Computed values

Crystal; Space group; Method; Remark; Theoretical band gap E_g [eV]
defect chalcopyrite cadmium gallium telluride; I-4, No. 82; DD-r2SCANH with spin-orbit coupling; -; 1.88
half-Heusler BiNiPr; -; HSE06 hybrid DFT; 4f levels left out; 0.41